Calculated properties

Task: estimate the HSE06+D3 result for a 2D sheet of ordered HfS1.25Se0.25Te0.5 in Pm (2-layer stack).
Answer: calculated bandgap energy 0.5 eV

Task: estimate the HISS result for the Rh3Y2Mg(10-10) surface in P-3m1 (12.1 Å thick).
Answer: calculated bandgap energy 0.0 eV